Computed values

At the PET-OMat-S (machine-learned potential) level, CrMoC in I-4m2 shows an elastic constant C44 of 116.6 GPa. At the PET-OMat-S (machine-learned potential) level, Re₂HgGa in P4/mmm shows an elastic constant C44 of 51.19 GPa, a Poisson's ratio (Hill average) of 0.185, a longitudinal speed of sound in a polycrystal of 2.321 km/s, a transverse speed of sound in a polycrystal of 1.442 km/s and an elastic Debye temperature of 185.8 K. According to SevenNet-l3i5+D3(BJ) (machine-learned potential), MgSnO₂ in I4mm has an elastic constant C44 of 8.05 GPa and a Poisson's ratio (Hill average) of 0.348. At the PET-OMAD-S (machine-learned potential) level, Hg₂SSe in P4̄m2 shows an elastic constant C44 of 18.97 GPa, a Poisson's ratio (Hill average) of 0.384, a longitudinal speed of sound in a polycrystal of 3.013 km/s, a transverse speed of sound in a polycrystal of 1.309 km/s and an elastic Debye temperature of 146.7 K. At the rigid-ion Morse (force field) level, Sr3ZrTiO7 in I4mm shows an elastic constant C44 of 52.98 GPa, a Poisson's ratio (Hill average) of 0.275, a longitudinal speed of sound in a polycrystal of 6.821 km/s, a transverse speed of sound in a polycrystal of 3.801 km/s and an elastic Debye temperature of 518.9 K. According to SevenNet-0 (machine-learned potential), zinc metasilicate in R32 has an elastic constant C44 of 67.70 GPa. According to MACE-MPA-0 (machine-learned potential), Zr₄Al₂CO in P3̄m1 has an elastic constant C44 of 79.50 GPa. At the PET-OMat-S (machine-learned potential) level, CdHgSSe in P3m1 shows an elastic constant C44 of 13.66 GPa, a Poisson's ratio (Hill average) of 0.349, a longitudinal speed of sound in a polycrystal of 3.295 km/s, a transverse speed of sound in a polycrystal of 1.587 km/s and an elastic Debye temperature of 174.0 K.